Computed values

Ir-Ni-Cu-Al compound Ir2NiCuAl2 in P4mm, tetragonal, ε_[110] = -3.6%, uniaxial; OFR2; D(E) averaged from about 0.4 eV below to about 0.4 eV above EF 0.553 states/eV per atom
ordered Co2Si0.5Ge0.5 in Pmn21, orthorhombic, lattice parameters set to Ru4SiGe values; r²SCAN; D(E) averaged from about 0.4 eV below to about 0.4 eV above EF 0.690 states/eV per atom; spin polarization around the Fermi energy -48.29 %; largest local spin magnetic moment μ_spin 1.613 Bohr magnetons
Cr2O (chromium oxide) in Pbcn, orthorhombic; OFR2; D(E) averaged from about 0.4 eV below to about 0.4 eV above EF 0.947 states/eV per atom
La4IrO7 (lanthanum iridium oxide) in C2/m, monoclinic, at 2 GPa; MS-B86bl; D(E) averaged from about 0.4 eV below to about 0.4 eV above EF 0.229 states/eV per atom
Mo3VS2Se6 in Pm, monoclinic, under biaxial strain of +2.4% in the (001) plane; vdW-DF-C09; D(E) averaged from about 0.4 eV below to about 0.4 eV above EF 0.332 states/eV per atom
ordered BaSn0.75Ge2.25 in Cm, monoclinic, uniaxial strain ∥ [001]: +1.6%, transverse dimensions constant; r²SCAN; D(E) averaged from about 0.4 eV below to about 0.4 eV above EF 0.383 states/eV per atom; E_strained − E_unstrained 1.618 meV atom⁻¹; applied uniaxial stress (σ > 0 for tension) 1.147 GPa
TaW3Se8 in Imm2, +1.5% uniaxial strain along [100]; LDA; D(E) averaged from about 0.4 eV below to about 0.4 eV above EF 0.281 states/eV per atom
Ga7N2As3Sb2 in R3m, rhombohedral, at 2 GPa; r²SCAN; D(E) averaged from about 0.4 eV below to about 0.4 eV above EF 0.118 states/eV per atom
ordered Ta0.25Nb0.75Pt2 in Immm, orthorhombic; HSE12s; D(E) averaged from about 0.4 eV below to about 0.4 eV above EF 0.328 states/eV per atom
VMo2PtTe8 (vanadium molybdenum platinum telluride) in P2/m, monoclinic; r2SCAN+rVV10; D(E) averaged from about 0.4 eV below to about 0.4 eV above EF 0.501 states/eV per atom; spin polarization around the Fermi energy 16.26 %; largest local spin magnetic moment μ_spin 1.874 Bohr magnetons
Mn-Pt-Cd compound MnPt2Cd in P4/mmm, tetragonal; LDA; D(E) averaged from about 0.4 eV below to about 0.4 eV above EF 0.684 states/eV per atom; largest local spin magnetic moment μ_spin 3.282 Bohr magnetons
Ti-Co-Al compound Ti3Co5Al4 in Pmm2, orthorhombic; r²SCAN; D(E) averaged from about 0.4 eV below to about 0.4 eV above EF 0.565 states/eV per atom; spin polarization around the Fermi energy -1.91 %; largest local spin magnetic moment μ_spin 1.162 Bohr magnetons
Ru-Ni-Cu-Al compound Ru2NiCuAl2 in P4mm, tetragonal, at 5 GPa; SCAN; D(E) averaged from about 0.4 eV below to about 0.4 eV above EF 0.795 states/eV per atom
Zr-V-Co-Cu compound Zr2VCo2Cu in C2/m, monoclinic; r2SCAN+rVV10; D(E) averaged from about 0.4 eV below to about 0.4 eV above EF 0.995 states/eV per atom
CoNiAgAl3 in I4/mmm; GGA-PBEsol; D(E) averaged from about 0.4 eV below to about 0.4 eV above EF 0.487 states/eV per atom
Zr4MoGe3 in I4/mcm; r²SCAN; D(E) averaged from about 0.4 eV below to about 0.4 eV above EF 0.552 states/eV per atom; shear modulus (VRH average) 73.23 GPa; polycrystalline Young's modulus (Hill) 188.6 GPa; elastic constant C11 278.3 GPa; elastic constant C12 107.6 GPa; elastic constant C13 73.11 GPa
CaV4O10 (calcium vanadium oxide) in Pmm2, orthorhombic, alternating spin-up and spin-down (100) planes; GGA-PBEsol; D(E) averaged from about 0.4 eV below to about 0.4 eV above EF 0.287 states/eV per atom; spin polarization around the Fermi energy 26.03 %; largest local spin magnetic moment μ_spin 0.625 Bohr magnetons; relative energy vs. FM start 6.13 meV per V atom
Fe3PtPdNi7 in Fmmm; GGA-PBEsol; D(E) averaged from about 0.4 eV below to about 0.4 eV above EF 0.902 states/eV per atom; spin polarization around the Fermi energy -58.03 %; largest local spin magnetic moment μ_spin 3.034 Bohr magnetons
Ca2CoCuO4 (calcium cobalt copper oxide) in Immm, orthorhombic, Immm ordered phase, 50% dissimilar pairs; r2SCAN+rVV10; D(E) averaged from about 0.4 eV below to about 0.4 eV above EF 0.322 states/eV per atom; spin polarization around the Fermi energy -67.36 %; largest local spin magnetic moment μ_spin 2.603 Bohr magnetons
4Hc-TaSe2 in P63mc, hexagonal; r²SCAN; D(E) averaged from about 0.4 eV below to about 0.4 eV above EF 0.635 states/eV per atom
Ta-Mo-Pd compound Ta2MoPd9 in P4/mmm, tetragonal; MVS; D(E) averaged from about 0.4 eV below to about 0.4 eV above EF 0.662 states/eV per atom; spin polarization around the Fermi energy 39.71 %; largest local spin magnetic moment μ_spin 2.716 Bohr magnetons
Fe-Cu compound FeCu2 in P21/m, monoclinic; r²SCAN (remark: not the ground state); D(E) averaged from about 0.4 eV below to about 0.4 eV above EF 0.711 states/eV per atom; largest local spin magnetic moment μ_spin 2.899 Bohr magnetons
Ge7Si2C3 in P3m1, trigonal; r²SCAN; D(E) averaged from about 0.4 eV below to about 0.4 eV above EF 0.143 states/eV per atom
Au-In-Sn compound Au8InSn2 in C2/m, monoclinic; LDA; D(E) averaged from about 0.4 eV below to about 0.4 eV above EF 0.329 states/eV per atom
CaRuPb2O6 (calcium ruthenium lead oxide) in R3, rhombohedral, R3 ordered phase, 43% dissimilar pairs; GGA-PBEsol; D(E) averaged from about 0.4 eV below to about 0.4 eV above EF 0.356 states/eV per atom; spin polarization around the Fermi energy 12.46 %; largest local spin magnetic moment μ_spin 1.163 Bohr magnetons; total energy with respect to the R-3 configuration with 57% unlike-atom pairs 37.41 meV atom⁻¹
NiGaF6 (nickel gallium fluoride) in R-3, rhombohedral, alternating spin-up and spin-down (0001) planes; GGA-PBEsol; D(E) averaged from about 0.4 eV below to about 0.4 eV above EF 0.389 states/eV per atom; largest local spin magnetic moment μ_spin 0.822 Bohr magnetons; total energy minus that of the run with ferromagnetic starting moments 43.06 meV per Ni atom
ZnTi2O4 (zinc titanium oxide) in Cmcm, orthorhombic; GGA-PBEsol (remark: doubtful: the average over energy may be far from the value at the Fermi level itself, and can even change the other way); D(E) averaged from about 0.4 eV below to about 0.4 eV above EF 0.383 states/eV per atom
Rh-Ni-Cu-Al compound RhNiCu2Al4 in Imma, orthorhombic; LDA (VWN); D(E) averaged from about 0.4 eV below to about 0.4 eV above EF 0.303 states/eV per atom
Mn-Ir compound Mn3Ir13 in Amm2, orthorhombic; r2SCAN+rVV10 (remark: not the ground state); D(E) averaged from about 0.4 eV below to about 0.4 eV above EF 0.872 states/eV per atom; spin polarization around the Fermi energy 13.99 %; largest local spin magnetic moment μ_spin 3.595 Bohr magnetons
Cu7Ni2Sn2Sb (copper nickel tin antimonide) in P-3m1, trigonal; GGA-PBEsol; D(E) averaged from about 0.4 eV below to about 0.4 eV above EF 0.309 states/eV per atom
Ti-Ru-Fe compound Ti4RuFe3 in I4/mmm, tetragonal, at 8 GPa; r²SCAN (remark: doubtful: the average over energy may be far from the value at the Fermi level itself, and can even change the other way); D(E) averaged from about 0.4 eV below to about 0.4 eV above EF 0.296 states/eV per atom
ordered Hf0.5Zr0.5S0.25Se1.75 in P3m1, trigonal, lattice parameters set to Hf2Ti2SSe7 values; rev-vdW-DF2; D(E) averaged from about 0.4 eV below to about 0.4 eV above EF 0.149 states/eV per atom